Calculated properties

crystal & symmetry & case & method & remark & result \\
\hline
Re_Mo+O_Te complex, two substituents on neighbouring sites, in isolated free-standing monolayer 2H-MoTe$_{2}$ & - & - & DFT-HSE06 & not checked against measurements & pair binding energy (energy released on pairing) for neutral defects -0.03 eV \\
amorphous phase of InGaZnO$_{4}$ & - & reaction In-O + HBr → In-Br + H-O of one molecule with one In-O bond, at one 2.19 Å bond picked for a low transition state, with the attacked In bonded to 6 O, and the leaving O to 1 Zn and 3 In at angles of 93°, 98° and 128° to the bond, in the product & r2SCAN+rVV10 & a learned potential made the glass; other bonds change too; the molecule falls apart with no barrier; the attacked bond doesn't fully break & leaving-group distance d(In–O_lg) at the attacked In 2.54 angstrom; r(In_attacked–Br_molecule) 2.93 angstrom; Br–H distance (Br from the molecule, H the transferred atom) 2.74 angstrom; separation between the departing oxygen and the hydrogen being transferred 0.98 angstrom \\
wurtzite GaN & P63mc & Mn on Ga's site next to Sn on Ga's site, net spin 3 μB at charge +2 and 4 μB at charge +1 & HISS & the pair isn't bound at some charges; this method missed its lab check & (+/2+) CTL above the VBM 0.44 eV; (+/2+) CTL below the CBM 3.62 eV \\
gaseous TeHF & - & name: fluorohydridotellurium & G0W0@ωB97X-D3(BJ)//ωB97X-D3(BJ) & not checked against measurements & BE of occupied level 2 (levels counted from the highest, degeneracies grouped) 12.5 eV; BE of occupied level 3 (levels counted from the highest, degeneracies grouped) 15.0 eV; BE of occupied level 4 (levels counted from the highest, degeneracies grouped) 15.6 eV; BE of occupied level 5 (levels counted from the highest, degeneracies grouped) 21.0 eV; BE of occupied level 6 (levels counted from the highest, degeneracies grouped) 36.0 eV \\
GeO$_{2}$ layer on the (001) surface of germanium & - & Ge atom (bonded to 2 O at 1.77 to 1.78 Å and 2 Ge at 2.44 to 2.46 Å; 0.6 Å into the amorphous GeO2 from the interface) in a stack & HSE06 ΔSCF & atoms' shifts narrowly missed their lab check; one small model of the interface; includes this model's interface dipole & Ge 2p XPS peak shift towards higher binding energy from the average position inside the elemental germanium 0.94 eV \\
added Mo atom in a-GeS$_{2}$ & - & net charge +1, Fermi energy at midgap, cell average over ground-state sites & DD-PBE0 on r2SCAN geometries & not checked against measurements; a learned potential made the glass; the guest binds to a flaw of the glass in some cells & solution energy referenced to the isolated Mo atom -5.25 eV \\
the aqueous cleavage of the Ti-N bond of Ti(OOH)(OH)2-NHTi(OH)3 (a cluster model of titanium nitride in peroxide) by H2O2 (keeping its O-O bond) & - & 3 further explicit waters, etchant at 1 mol/L, a path on which the metal first binds the new group & r2SCAN-D4/SMD//B3LYP-D4 & this method missed its lab check; the vibrations don't confirm a saddle; includes the metal's uptake of water; the metal may hold too few waters; forms with a further bridge, which can be much lower, were left out & Gibbs free energy of the fourth transition state (Ti-N bond cleavage) relative to the separated reactants at 25 °C -24.4 kJ mol⁻¹ \\
amorphous-phase AlOF & - & ligand transfer F* + B(CH3)3 → CH3* + BF(CH3)2, which hands CH3 to a top Al atom (originally bonded to 4 F and 2 O), 1.39 nm² slab cell & RPBE//r2SCAN+rVV10 & r2SCAN+rVV10 missed its lab check on barriers; includes a rearrangement after desorption; one site of one small amorphous model; the starting site has a lower form & overall energy barrier, desorption included (largest energy rise from any state to any later state) 2.18 eV \\
amorphous In-Zn oxide (In:Zn = 1:3) & - & O atom (bonded to 3 In and 1 Zn at 2.09 to 2.21 Å), defect-free, quenched sample 7 & LAK on r2SCAN geometries & such values missed their lab check; a learned potential made the glass & C_Q(¹⁷O) 2.57 MHz \\
diamond-cubic Ge & - & $\mathrm{N_{Ge}}$-$\mathrm{Al_{Ge}}$, at the measured lattice, charge -1, spin 1/2, about Cs symmetry, nucleus: Ge with 4 Ge at 2.45 Å, 4.06 Å from the atom with the most spin & DFT-HSE06 & this charge is never the stable one; the isotropic part lacks core polarization & a$_{iso}$(⁷³Ge) -15.7 MHz; ⁷³Ge dipolar hyperfine constant T (A∥ = a$_{iso}$ + 2T) -1.64 MHz \\
H transfer from adsorbed CH$_{3}$OH to the surface, leaving adsorbed CH$_{2}$OH, on Ir(211) already bearing 1.6 MeCp ligands per square nanometer & - & slab cell with a surface area of 1.82 nm² & harmonic transition-state theory on RPBE//rev-vdW-DF2 & - & log10(k$_{f}$/s⁻¹) at 200 °C 6.8; log10(k$_{f}$/s⁻¹) at 300 °C 7.8; log10(k$_{f}$/s⁻¹) at 400 °C 8.5; log10 of the backward rate constant in site⁻¹ s⁻¹ at 300 °C and unit coverages 1.5 \\
wurtzite AlN & - & $\mathrm{Va_{N}}$-$\mathrm{Li_{Al}}$, charge +2, spin 1/2, about Cs symmetry, nucleus: N with 4 Al at 1.87 to 1.90 Å, 2.91 Å from the atom with the most spin & PBEsol on HSE06 geometries & - & isotropic part of the nitrogen-14 hyperfine tensor 1.44 MHz; ¹⁴N anisotropic hyperfine constant b (A∥ = a + 2b) 2.41 MHz; e²Qq/h (¹⁴N) 0.21 MHz; integrated spin magnetization in the atom's Voronoi volume 0.045 electrons \\
gaseous PdCl2(cod) & - & name: dichloro(1,5-cyclooctadiene)palladium & G0W0@ωB97X-D3(BJ)//ωB97X-D3(BJ) & not checked against measurements & BE of occupied level 25 (levels counted from the highest, degeneracies grouped) 23.0 eV; BE of occupied level 26 (levels counted from the highest, degeneracies grouped) 23.3 eV; BE of occupied level 27 (levels counted from the highest, degeneracies grouped) 25.7 eV; BE of occupied level 28 (levels counted from the highest, degeneracies grouped) 27.2 eV \\
amorphous mixed oxide of indium, gallium and zinc in the atomic proportions 5:1:3 & - & O atom (bonded to 2 In and 2 Zn; 3.42 Å from the defect) at an O vacancy (charge 0; the missing O was bonded to 1 In, 1 Ga and 1 Zn; nearest metals Ga at 1.4 Å, Zn at 1.6 Å, In at 2.1 Å, Zn at 3.3 Å and Zn at 3.4 Å) & LAK on r2SCAN geometries & such values missed their lab check; a learned potential made the glass & C_Q(¹⁷O) 3.70 MHz \\
(Ca, Hf) co-doped layered hexagonal AlN with 16.7% Ca and 16.7% Hf on the cation sites, layers held flat & - & epitaxially strained to the (0001) plane of the wurtzite phase at 0% biaxial strain, single Al$_{32}$Ca$_{8}$Hf$_{8}$N$_{48}$ SQS & HSE06 on r2SCAN+rVV10 geometries & this method missed its lab check & calculated bandgap energy (counting any defect levels) 1.92 eV \\
gaseous CoCp(CO)(NMe3) & - & name: carbonyl(cyclopentadienyl)(trimethylamine)cobalt & binary-encounter-Bethe (BEB) theory on G0W0 levels//ωB97X-D3(BJ) & not checked against measurements; a ground state's spin is unsure & total EI cross section (8 eV) 0.368 Å²; total EI cross section (10 eV) 1.36 Å²; total EI cross section (12 eV) 2.52 Å²; total EI cross section (15 eV) 5.13 Å²; total EI cross section (20 eV) 11.3 Å²; total EI cross section (30 eV) 20.8 Å² \\
tetragonal Al$_{2}$Cu & No. 140 & interstitial O paired with Cl sitting off-centre in the Al vacancy, θ phase, 96-site supercell, Cl–O distance 5.88 Å, no common host neighbours, Cl coordinated by 3 Al and O by 4 Al & DFT-r2SCAN & - & relaxation volume difference ΔΩ$_{rel}$ (pair minus sum of isolated defects) -0.4 Å^3; largest shift in position of any host atom 0.47 angstrom; partial charge on chlorine from Bader analysis -1.04 e; d$_{min}$(Cl-Al) 2.39 angstrom; Cl off-site displacement 1.29 angstrom; partial charge on oxygen from Bader analysis -1.82 e \\
interstitial H near the interface of HfO2/SiO2 on Si0.75Ge0.25(001) strained to Si & - & 1.4 Å into the amorphous SiO2 from interface 1, the upper (001) face of Si0.75Ge0.25 against SiO2, bonded to 2 Si at charge +1, bonded to 1 Si at charge -1 & HISS & one site in one model; its rebonding leaves an atom further out short of a bond; the same calculation in HSE06 missed its lab check & (0/-1) charge transition level above the VBM of Si$_{0.75}$Ge$_{0.25}$ 0.92 eV \\
Zr & P63/mmc & Hf migration by the vacancy mechanism, on Zr's site, paired with a vacancy of Zr & PBEsol on r2SCAN geometries & the same calculation in r2SCAN missed its lab check on differences between solutes & activation energy for diffusion including vacancy formation, thermal equilibrium vacancies 2.90 eV; extrinsic diffusion activation energy (fixed vacancy concentration) 0.72 eV \\
the reaction HI* → H* + I* on Co/Si-terminated CoSi2(110) & - & - & rev-vdW-DF2 & this method missed its lab check & forward barrier E$_{a}$,fwd, referenced to the adsorbed reactant 0.11 eV; E$_{a}$,app (from the gas-phase reactant) -0.42 eV \\
zero-bias MIM junction of FE ZrO$_{2}$(001) (Pca2_1) with W(110) on both sides & - & 8 cation planes thick, bcc W strained to fit the film, abrupt single-domain model, polarization counted from cubic fluorite, with 1/2 H added for each outermost cation at its top interface, polarized away from the top interface & RPBE on r2SCAN+rVV10 geometries & not checked against measurements & ΔΦ$_{Bn}$ (top interface, vs. stoichiometric interface) -0.02 eV \\
a-GaZnO (Ga:Zn = 1:2) & - & O atom (bonded to 2 Ga and 1 Zn; 3.54 Å from the defect) at interstitial H (charge -1; as H on metal; nearest metals Zn at 1.7 Å, Zn at 1.7 Å, Zn at 2.6 Å, Ga at 2.7 Å and Zn at 2.7 Å) & LAK on r2SCAN geometries & such values missed their lab check; a learned potential made the glass; usually not the lowest form at this charge & C_Q(¹⁷O) 4.39 MHz \\
gaseous GaMe2(Me-amd) & - & name: (N,N'-dimethylacetamidinato)dimethylgallium & G0W0@ωB97X-D3(BJ)//ωB97X-D3(BJ) & not checked against measurements & BE of occupied level 20 (levels counted from the highest, degeneracies grouped) 24.4 eV; BE of occupied level 21 (levels counted from the highest, degeneracies grouped) 24.6 eV; BE of occupied level 22 (levels counted from the highest, degeneracies grouped) 24.6 eV; BE of occupied level 23 (levels counted from the highest, degeneracies grouped) 26.6 eV; BE of occupied level 24 (levels counted from the highest, degeneracies grouped) 29.3 eV \\
alpha-Al$_{2}$O$_{3}$ & - & $\mathrm{O_{i}}$-$\mathrm{Ge_{Al}}$, global-minimum configuration found for each charge state & DFT-HSE06 & not checked against measurements & formation energy relative to the unstrained crystal at -1.5% hydrostatic volume strain, charge -1, Fermi energy at the valence band edge 251 meV; formation energy relative to the unstrained crystal at +1.5% hydrostatic volume strain, charge -1, Fermi energy at the valence band edge -245 meV; E$_{form}$(ε$_{biax}$ = -2%) − E$_{form}$(ε$_{biax}$ = 0), (001) plane, q = -1, E$_{F}$ = E$_{V}$ 547 meV; E$_{form}$(ε$_{biax}$ = +2%) − E$_{form}$(ε$_{biax}$ = 0), (001) plane, q = -1, E$_{F}$ = E$_{V}$ -818 meV; E$_{form}$(ε = -1%) − E$_{form}$(ε = 0), uniaxial σ ∥ [100], q = -1, E$_{F}$ = E$_{V}$, lowest-energy orientation 79 meV; E$_{form}$(ε = +1%) − E$_{form}$(ε = 0), uniaxial σ ∥ [100], q = -1, E$_{F}$ = E$_{V}$, lowest-energy orientation -159 meV \\
cubic AsGa & - & point defect $\mathrm{Zr_{Ga}}$, charge 0, spin 1/2, about D2 symmetry, nucleus: As with 4 Ga at 2.44 to 2.46 Å, 6.2 Å from the atom with the most spin, mean of 4 alike & DD-PBE0 on HSE06 geometries & the isotropic part lacks core polarization & Fermi contact hyperfine constant of ⁷⁵As 8.92 MHz; ⁷⁵As anisotropic hyperfine constant b (A∥ = a + 2b) 0.73 MHz \\
aqueous reaction step CH$_{3}$C(O)OOH + Si(OH)$_{3}$(Ge(SiH$_{3}$)$_{3}$) → CH$_{3}$COOH + Si(OH)$_{3}$(OGe(SiH$_{3}$)$_{3}$) & - & undissociated species, c = 1 mol/L, pure H2O as implicit solvent only & PBE0-D3(BJ)/SMD//B3LYP-D4 & checked against only a few measurements & Gibbs free energy of reaction at 25 °C -420.6 kJ mol⁻¹ \\
COOH(ads) → CO$_{2}$(ads) + H(ads) on HfSi(210) (Si termination, b < c < a setting) & - & - & r2SCAN+rVV10//rev-vdW-DF2 & not checked against measurements & reaction energy with each species adsorbed separately -0.70 eV \\
orthorhombic MoN & No. 62 & vacancy-mediated zirconium diffusion, on the Mo site, paired with a V_Mo, axes b < c < a, rich limits from the pure elements or spontaneous vacancy formation, competing phases ignored & DFT-r2SCAN & this method missed its lab check; the perfect host can distort, which makes this less sure; a structure wasn't relaxed in its final electronic state; diffusion in real samples may be far faster & Mo-rich activation energy for diffusion via equilibrium vacancies 3.57 eV; N-rich activation energy for diffusion via equilibrium vacancies 2.54 eV \\
triclinic ordered GeSe$_{0.25}$S$_{0.75}$ & No. 2 & point defect $\mathrm{N_{S}}$, ordered alloy, site 2i, nearest neighbors Ge ×3, mean distance 2.44 Å, μ set to pure-element values & rev-vdW-DF2 with HSE06 band edges & not checked against measurements & ΔH$_{f}$ (E$_{F}$ = E$_{VBM}$ + E$_{g}$/2) 1.55 eV; energetically most favorable charge state, Fermi level halfway between VBM and CBM -1 e \\
HfZrO4 & Pc & Ta on Hf's site next to interstitial H, net spin 0 μB at charge 0 and 1 μB at charge -1, in a metastable form at charge -1 & HISS & the host also self-traps holes; such values missed their lab check & full width at half maximum of the emission band at 0 K for hole capture at charge -1 0.57 eV \\
Rh(hfac)(CO)2 adsorbed on Rh(211) precovered with 5.6 CO per nm² & - & 1.78 nm² cell, hfac: hexafluoroacetylacetonate & r2SCAN+rVV10//rev-vdW-DF2 & the same calculation in rev-vdW-DF2 missed its lab check on clean surfaces; the slab's lower magnetic state isn't used & E$_{ad}$ (negative = bound) -3.32 eV \\
gaseous Zr(OC6H5)(N(CH3)2)3 & - & - & ωB97X-D3(BJ) & - & permanent electric dipole moment (μ) 1.96 D \\